DFT results

When one Al atom filling a single Ti vacancy 1.1 Å beneath the Si/Ti-terminated (0001) facet of Ti5Si3 is calculated with r²SCAN+rVV10 on rescaled rev-vdW-DF2 geometries (remark: the same calculation in rev-vdW-DF2 missed its lab check on pure metals; the slab may have a lower magnetic state), the E_f(Al_Ti) with respect to solid Al and Ti is 1.17 eV.